First-principles data

1. Ni5IrWTa [Amm2]: vdW-DF-cx (remark: doubtful: it includes the strain energy of another functional's geometry) formation energy per atom -0.28 eV per atom
2. In2Si2O7 [C2/m]: DFT-PBEsol formation energy per atom -2.28 eV per atom
3. Sn4GeSi3 [Amm2]: DFT-HSE06 (remark: doubtful: it includes the strain energy of another functional's geometry) formation energy per atom 0.11 eV per atom
4. Hg3Mg2SSe4 [R3m]: PET-OMat-S (machine-learned potential) formation energy per atom -0.59 eV per atom
5. CuMoSe4 [P1], P1 order with 50% unlike pairs: DFT-PBEsol formation energy per atom -0.20 eV per atom
6. Mn4Pt4Fe [I4/mmm]: PET-OMat-S (machine-learned potential) formation energy per atom -0.19 eV per atom
7. MgHg2Zn2Te5 [C2221]: DFT-PBEsol (remark: doubtful: it relaxed to a cell whose proportions differ from the given one's by over 8%) formation energy per atom -0.37 eV per atom
8. CoRh [Pm-3m]: MACE-MPA-0 (machine-learned potential) formation energy per atom 0.18 eV per atom
9. PtPdV [Fmm2]: DFT (LDA) (remark: doubtful: it includes the strain energy of another functional's geometry) formation energy per atom -0.45 eV per atom
10. Pb3H4Br2 [P-3m1]: DFT-PBEsol formation energy per atom -0.04 eV per atom
11. AgAu [P2_1/m]: optPBE-vdW formation energy per atom -0.06 eV per atom; vs experiment: Ag0.5Au0.5 (alloy, Fm-3m): formation enthalpy = -0.95 kcal/mol (solid solution)
12. Zn3MgS3Te [P3m1]: DFT-r2SCAN formation energy per atom -0.98 eV per atom
13. ZnNi3O7 [R-3]: DFT-HSE06 formation energy per atom -0.85 eV per atom
14. Mg3Al3Si2TaO14 [P321]: DFT-PBEsol formation energy per atom -2.90 eV per atom
15. Ru4AgNi2 [Imm2]: r2SCAN-L (remark: doubtful: it includes the strain energy of another functional's geometry) formation energy per atom 0.22 eV per atom
16. Al4Co3Pt [P4/mmm]: MS-B86bl formation energy per atom -0.72 eV per atom